| compound | symmetry | functional | me* [m_0] |
|---|---|---|---|
| InGaO3 | R3c | PBE | 0.17 |
| InGa2AlP4 | Amm2 | r2SCAN | 0.21 |